First-principles data

We ran r2SCAN+rVV10 on a Hf atom (bonded to 4 I, and to 2 Si and 2 Ti of the surface) of intact adsorbed HfI4 on pristine C54 TiSi2(001) (adsorbed at a surface density of 0.64 × 10¹⁴ per cm²) (remark: the thin slab distorts; the surface is metastable, as it has a lower form) and found that its smallest bond length d(Hf–I) is 2.82 Å, its longest Hf–I bond length is 3.06 Å, its r(Hf_ads–Si_surf) is 2.59 Å, its r(Hf_ads–Ti_surf) is 3.23 Å and its height relative to the topmost heavy atom of the surface before adsorption is 2.2 Å.
When a Hf atom (in HfI3; bonded to 3 I, and to 2 O and 2 Ir of the surface) of reacted HfI4 (split into HfI3 (on Ir and O) and I (on Ir)) on Ir(111) surface with a 1/4 ML (2×2) oxygen overlayer in fcc hollow sites (adsorbed at a surface density of 0.98 × 10¹⁴ per cm²) is calculated with r2SCAN+rVV10 (remark: other products may be lower), the smallest bond length d(Hf–I) is 2.75 Å, the longest Hf–I bond length is 2.99 Å, the smallest r(Hf–O) to a substrate atom is 1.89 Å, the distance from Hf to the farthest surface O atom bonded to it is 2.18 Å, the smallest r(Hf–Ir) to a substrate atom is 2.75 Å and the distance from Hf to the farthest surface Ir atom bonded to it is 3.50 Å.
We ran r2SCAN+rVV10 on a Hf atom (bonded to 4 I, and to O of the surface) of intact adsorbed HfI4 on α-cristobalite SiO2(101) with 4.9 single silanols per nm² (coverage 0.61 per nm²) and found that its smallest bond length d(Hf–I) is 2.68 Å, its longest Hf–I bond length is 2.78 Å, its r(Hf_ads–O_surf) is 2.28 Å and its height relative to the topmost heavy atom of the surface before adsorption is 2.2 Å.
When a Hf atom (in HfI3; bonded to 3 I, and to 3 O of the surface) of the adsorbed product of the step O-H* + HfI4 → O-HfI3* + HI on hydroxyl-covered monoclinic HfO2(-111) with OH densities of 2.3 nm⁻² (terminal) and 2.3 nm⁻² (bridging) (adsorbed at a surface density of 0.76 × 10¹⁴ per cm²) is calculated with r2SCAN+rVV10 (remark: the product may have lower forms), the smallest bond length d(Hf–I) is 2.73 Å, the longest Hf–I bond length is 3.07 Å, the smallest r(Hf–O) to a substrate atom is 1.98 Å, the distance from Hf to the farthest surface O atom bonded to it is 2.10 Å and the height relative to the topmost heavy atom of the surface before adsorption is 0.6 Å.